Ta solute atom at the [001] symmetric tilt Σ5 (310) grain boundary in face-centred cubic Ir, segregation site: most open Ir, boundary area per solute atom = 0.94 nm² by r2SCAN meta-GGA (remark: this method missed its lab check) → solute segregation energy, referenced to a substitutional site in bulk Ir (negative values favour segregation) -0.14 eV